Calculated properties

Compound & Case & Method & Remark & Slope of the defect formation energy versus biaxial strain in the (001) plane (tensile positive) for charge state 0 [meV/%] & ∂E$_{form}$/∂ε for [100] uniaxial loading with free lateral relaxation, tensile strain positive, charge 0 [meV/%] \\
\hline
theta-aluminum(III) oxide & pair made of a hafnium atom occupying an aluminum lattice site and an oxygen monovacancy (Hf$_\text{Al}$–V$_\text{O}$), lowest formation energy configuration for each q & r²SCAN & the supercell may bias an open shell's anisotropy; not checked against measurements & -156 & -6 \\